Simulation summary

Sc2RuPd [P4/mmm] by RPA@PBEsol (remark: doubtful: it includes the strain energy of another functional's geometry) => heat of formation -0.82 eV atom⁻¹
TaNb2Co6Cu3 [Immm] by r²SCAN => heat of formation 0.02 eV atom⁻¹
Bi4Se4I3Cl [Cm] by r²SCAN+D3(BJ) => heat of formation -0.65 eV atom⁻¹
GaAl2SbP2 [Cm] by PET-MAD-S 1.6 (machine-learned potential) => heat of formation -0.47 eV atom⁻¹
Na4H2O2BrCl [Pm] by DFT-LDA => heat of formation -1.85 eV atom⁻¹
Cr3MnSn2 [P4mm] by MACE-MPA-0 (machine-learned potential) => heat of formation 0.23 eV atom⁻¹
GaBiS3 [P2_1/m] by HSE => heat of formation -0.47 eV atom⁻¹
Fr2Rb2Ag4TeSe3 [Cm] by r²SCAN => heat of formation -0.78 eV atom⁻¹
Na2MnGeS4 [I-4] by PET-OMat-S (machine-learned potential) => heat of formation -0.80 eV atom⁻¹
CsAgC2 [P4/mmm] by DFT-LDA => heat of formation 0.49 eV atom⁻¹
CsVTe3 [C222_1] by HSE => heat of formation -0.64 eV atom⁻¹
MgZnO2 [I-42d] by r²SCAN => heat of formation -2.23 eV atom⁻¹
SrHfF6 [Fm-3m], started as Fm-3m by r²SCAN => heat of formation -4.13 eV atom⁻¹
Cs2RbZn3H9 [R-3m] by vdW-DF2 => heat of formation -0.06 eV atom⁻¹
BaSiTeO6 [P-6c2] by r²SCAN => heat of formation -2.29 eV atom⁻¹
AlHfTaO6 [P4_2nm] by r²SCAN => heat of formation -3.36 eV atom⁻¹